Calculated properties

harmonic transition-state theory on optB88-vdW//rev-vdW-DF2 predicts that the bond scission step SiH2I2* → SiH2I* + I* on the Ni/Si-terminated (111) facet of NiSi decorated with Ni adatoms at 7.8 nm⁻² (1.16 nm² cell) (remark: the same calculation in rev-vdW-DF2 missed its lab check on clean surfaces' barriers; a bond is so stretched that an adsorbate may be little more than its pieces; the path may rise further; only an estimate, as no saddle converged; further bonds break past the saddle) has a log10 of the backward rate constant in s⁻¹ (300 °C, per site at unit coverages) of 8.7.